| Formula | Case | Functional | Remark | ETS − E(separated reactants) [eV] | Energy barrier with respect to the adsorbed state [eV] | TS energy on the inhibited surface relative to that on the uninhibited surface, each at its best site [eV] | Reaction energy from the separated reactants to the adsorbed products [eV] | ΔE_rxn (separated reactants → separated products) [eV] |
|---|---|---|---|---|---|---|---|---|
| amorphous HfO2 film surface with an areal OH density of 6.7/nm² | reaction O-H* + HfCp(OMe)3 → O-Hf(OMe)3* + CpH (HfCp(OMe)3 = (cyclopentadienyl)trimethoxohafnium) at a full inhibitor layer of (dimethylamino)trimethylsilane (bound by SiMe3(NMe2) + H* → SiC3H9* + C2H7N; 2.5 per nm²), 1.19 nm² cell | HSE06-D3(BJ)//r²SCAN+rVV10 | not checked against measurements; one patch of a glass that a learned potential made | 1.31 | 2.30 | 2.91 | 1.08 | -0.67 |